Q: What does DFT-PBEsol give for Sr2IrBiO6 (space group P-1, triclinic) (remark: not the ground state)?
A: The crystallographic density D_x is 7.921 g/cm^3, the average nearest-neighbor distance is 2.107 Å, the cell parameter a is 5.670 Å, the length of lattice vector b is 5.779 Å, the lattice constant c is 5.887 Å and the average distance from Sr to its 12 nearest neighbors is 2.944 Å.

Q: What does DFT-PBEsol give for a neutral As interstitial in ordered Ga0.5Al0.5As (space group Pm, monoclinic) (48-atom simulation cell) (remark: doubtful: the moment doesn't fit the electron count, so bands are partly filled on this k-mesh)?
A: The net spin magnetic moment per cell is 0.868 μB and the max. atomic spin moment m_s is 0.139 μB.

Task: estimate the DFT-r2SCAN result for Au8Ga3Sn2 (space group C2/m, monoclinic).
Answer: density of electronic states g(E) within roughly 0.4 eV on either side of the Fermi level 0.295 states/eV per atom

Q: What does DFT-HSE06 give for the (0001) surface of Au6Zn8Ga (space group R-3) (10.7 Å film) (remark: doubtful: it includes the strain energy of another functional's geometry)?
A: The surface formation energy is 1.02 J/m².

Task: estimate the BEEF-vdW result for ordered Cs0.5Rb0.5F2 (space group Cmmm, orthorhombic) (remark: doubtful: it includes the strain energy of another functional's geometry).
Answer: mixing energy relative to CsF2 and RbF2 in the I4/mmm structure 6.757 meV/atom

Task: estimate the DFT-HSE06 result for the (101) face of ordered Mg0.2Zn0.8Pt (space group P4/mmm, tetragonal) (8.5 Å thin film).
Answer: calculated E_gap 0.00 eV

Q: What does DFT-HSE06 give for the (110) face of PtCu4 (space group I4/mmm, tetragonal) (3.9 Å thin film)?
A: The work function φ is 4.95 eV.

Task: estimate the DFT-PBEsol result for BaInGe (space group P3m1, trigonal).
Answer: density of electronic states g(E) within roughly 0.2 eV on either side of the Fermi level 0.471 states/eV per atom and average band velocity magnitude at E_F 5.449 10⁵ m/s